Calculated properties

formula & space group & method & remark & energy of mixing from PdPb4 and AgPb4 in the Ccce structure [meV/atom] \\
\hline
AgPdPb8 & C222 & OFR2 & doubtful: it includes the strain energy of another functional's geometry & -4.066 \\